DFT results

HLE16 run on BaVAsO6 (P312), (11-20) surface, 7.5 Å film finished: ionization potential = 8.61 eV
DFT-PBEsol run on Rb2PdF3Br (Amm2), (110) surface, 9.0 Å film (remark: doubtful: the cells may differ in a second way, such as a distortion that only some of them made, so their differences needn't come from the stated change) finished: ionization potential = 4.73 eV
DFT-PBEsol run on MgHg2Zn2Te5(11-20) slab (R3m, rhombohedral), 4.5 Å slab finished: ionization potential = 5.36 eV
r2SCAN+D3(BJ) run on LuOBr (R-3m, rhombohedral), two-dimensional crystal, 2-layer stack finished: ionization potential = 7.42 eV
HSEsol run on Cd5ZnTe6(10-10) slab (P31m, trigonal), 13.6 Å slab finished: ionization potential = 5.80 eV
MS2 run on PbSnTe2(11-20) slab (R3m, rhombohedral), 4.4 Å slab finished: ionization potential = 4.91 eV
DFT-PBEsol run on Cs2PbBr4(100) slab (C2/m, monoclinic), 12.5 Å slab finished: ionization potential = 5.35 eV
DFT (LDA) run on Sb2SSe2 (R-3m, rhombohedral), two-dimensional crystal, number of layers: 1 finished: ionization potential = 5.73 eV
DFT (r2SCAN) run on Cu2HgGeSSe3(010) slab (Cm, monoclinic), 16.1 Å slab finished: ionization potential = 5.43 eV
HISS+SOC run on Cs3H2F(001) slab (Immm, orthorhombic), 13.0 Å slab finished: ionization potential = 3.88 eV
DFT (r2SCAN) run on NaFeGe2O6 pyroxene(001) slab, 10.5 Å slab (remark: not the ground state) finished: ionization potential = 6.62 eV
HISS run on Mg3BN3 (P4/mmm), (110) surface, 6.5 Å film finished: ionization potential = 4.71 eV
hybrid DFT (HSE06) run on Cd2ZnS2Te(11-20) slab (P3m1, trigonal), 6.2 Å slab finished: ionization potential = 6.02 eV
DFT-PBEsol run on Hg2Zn3Se4Te(010) slab (Imm2, orthorhombic), 8.4 Å slab finished: ionization potential = 4.86 eV
optPBE-vdW run on Ag2AlBO4 (I-4), (100) surface, 12.0 Å film finished: ionization potential = 5.70 eV
SCAN+rVV10 run on Li2Ba2PSb(11-20) slab (P-6m2, hexagonal), 4.7 Å slab finished: ionization potential = 2.79 eV